rev-vdW-DF2//r2SCAN+rVV10 run on hydroxylated low-quartz SiO2(0001) with 9.7 geminal Si-OH per nm², etch step (*O)2SiF2 + H2O(g) → (*O)SiF2(OH) + *OH (H2O breaking the Si-O back bond), 1.44 nm^2 surface supercell (remark: not checked against measurements) finished: adsorption energy of the reactant in the initial state, negative when bound = -0.66 eV, energy of the product relative to the separated reactants = -0.26 eV
r2SCAN+rVV10 run on H-terminated Si(001)-(2×1), reaction Si2H6(g) + H* → SiH3* + SiH4(g) (exchange with a surface group; the two bonds swap partners) at a surface Ge atom next to Ge, periodic surface cell, 2.36 nm² (remark: not checked against measurements) finished: ΔE_ads before reaction (negative if bound) = -0.33 eV, net reaction energy including product desorption, from separated reactants to separated products = -0.41 eV, ΔE_rxn from the separated reactants to the adsorbed products, prior to desorption = -0.61 eV, E_des of the gaseous product = 0.20 eV
HSE06-D3(BJ)//r2SCAN+rVV10 with a CCSD(T) cluster correction run on H-terminated Si(111) (one H per surface Si atom), reaction Si-H* + GaMe3 → Si-GaMe2* + CH4 (ligand exchange on a hydrogen-ended surface), slab area 1.15 nm² per cell (remark: not checked against measurements) finished: pre-reaction adsorption energy (negative = energetically favorable) = -0.46 eV, reaction energy after byproduct desorption, relative to the separated reactants = -0.96 eV, energy of the adsorbed products relative to the separated reactants, prior to desorption = -1.09 eV, desorption energy E_des of the gaseous product = 0.14 eV
rev-vdW-DF2//r2SCAN+rVV10 run on 2×1-reconstructed Ge(100) with OH and H sharing each dimer and no alternation of the OH side along the row, reaction O-H* + MoO2Cl2 → O-MoO2Cl* + HCl (first ligand exchange), periodic surface cell, 1.28 nm² (remark: not checked against measurements) finished: ΔE_ads before reaction (negative if bound) = -1.04 eV, net reaction energy including product desorption, from separated reactants to separated products = -0.34 eV, ΔE_rxn from the separated reactants to the adsorbed products, prior to desorption = -0.55 eV, E_des of the gaseous product = 0.21 eV